| compound | method | remark | activation barrier with respect to the separately adsorbed reactants [eV] |
|---|---|---|---|
| Langmuir–Hinshelwood step cyclo[CCCH₂CH₂CCH(O)CH₂CH₂](a) + O(a) → cyclo[CCCH₂CH₂CH(O)CCHCH₂](a) + OH(a) over Ir(211) | rev-vdW-DF2 | this method missed its lab check | 1.67 |